crystal & symmetry & functional & shear modulus G [GPa] & E [GPa] & Poisson ratio & density [g cm⁻³] & inverse volume compressibility [GPa] & A^U \\
\hline
cubic perovskite PbRbCl3 & Pm-3m, cubic & r2SCAN+rVV10 & 9.9 & 26.3 & 0.33 & 3.75 & 26.0 & 5.8 \\